Simulation summary

* Si, Se substitutional (Se_Si), charge +1, spin 1/2, about Td symmetry, nucleus: Si with 4 Si at 2.36 Å, 5.83 Å from the atom with the most spin, mean of 12 alike: DD-PBE0 on HSE06 geometries integrated spin magnetization in the atom's Voronoi volume 0.006 electrons
* 4H-SiC (space group P6_3mc), Zn-on-Si substitution (Zn_Si), 4H polytype, charge +1, spin 3/2, on the hexagonal site of Si, about C3v symmetry, nucleus: Si with 4 C at 1.87 to 1.88 Å, 1.87 Å from the atom with the most spin, mean of 3 alike: r2SCAN on HSE06 geometries integrated spin magnetization in the atom's Voronoi volume 0.005 electrons
* monoclinic HfO2 (space group P21/c), Mo on Hf's site, charge +1, spin 1/2, about C1 symmetry, nucleus: Hf with 7 O at 2.03 to 2.24 Å, 3.29 Å from the atom with the most spin: DD-PBE0 on HSE06 geometries integrated spin magnetization in the atom's Voronoi volume 0.001 electrons